First-principles data

We ran PBE+D3(BJ) on TaMo2SnSe4S4 (P3m1) and found that its volume per atom is 19.9 Å^3/atom.
When C14 Laves phase LuOs2 is calculated with MS2 (remark: doubtful: it includes the strain energy of another functional's geometry), the E_f is -0.30 eV per atom.
When a neutral vacancy on the antimony sublattice (site 4 of 5) in BiSb5S4Te5 (P1) (periodic cell with 30 atoms) is calculated with PBE+D3(BJ), the calculated energy gap between occupied and unoccupied states is 0.000 eV.
When PbSnSSe (11-20) (R3m) (4.3 Å thick film) is calculated with PBE, the E_surf is 0.13 J/m^2.
When Nb substituting for Ru in ZrRuO4 (Cmmm) (1 in 4) is calculated with PBE, the net spin magnetization integrated over the cell is 0.907 Bohr magnetons and the largest local magnetic moment (spin contribution) is 1.006 Bohr magnetons.
We ran MEAM (force field) on CoAl3 (111) (Pm-3m) (13.0 Å thick film) and found that its E_surf is 1.15 J/m^2.
When MgZn2Al2Si3N8 (Pm) is calculated with r²SCAN (remark: doubtful: it includes the strain energy of another functional's geometry), the E_f is -1.14 eV per atom.
When InP3O9 (indium metaphosphate) (Cc) is calculated with mBJ, the average electron effective mass is 0.75 m_0.
We ran PET-OMAD-S (machine-learned potential) on PdPtS2 (Pmm2) and found that its G_VRH is 21.61 GPa, its polycrystalline Young's modulus (Hill) is 61.03 GPa, its Hill-averaged Poisson ratio is 0.412, its polycrystalline longitudinal elastic wave velocity v_l is 4.180 km/s, its transverse elastic wave velocity in the polycrystal is 1.616 km/s and its elastic Debye temperature θ_D is 206.8 K.
We ran r²SCAN on t-hafnium oxide (100) (7.1 Å thick film) and found that its ionization potential (IP) is 6.12 eV.
We ran PBEsol on Si2CGe (11-20) (P3m1) (3.4 Å thick film) and found that its DOS within ~0.2 eV of E_F is 0.120 states/eV per atom.
When Ga2AsN (P-4m2) is calculated with optB88-vdW, the elastic Debye temperature θ_D is 380.5 K.
When PdSn4 (001) (Ccce) (13.1 Å thick film) is calculated with r²SCAN (remark: doubtful: it includes the strain energy of another functional's geometry), the E_surf is 0.65 J/m^2.
When an isolated sheet of HfTiAs2Br2 (Pm) (2-layer slab) is calculated with PBE+D3(BJ), the average nearest-neighbour interatomic distance is 2.592 angstrom, the vertical height h between the lowest and highest atoms is 9.450 angstrom and the mean interlayer d-spacing is 6.185 angstrom.
When Y2Sc2InN5 (R-3m) is calculated with rSCAN (remark: doubtful: it includes the strain energy of another functional's geometry), the E_f is -1.65 eV per atom.
We ran PBE+D3(BJ) on BaCdPF (100) (P4/nmm) (8.7 Å thick film) and found that its ionization potential (IP) is 3.60 eV.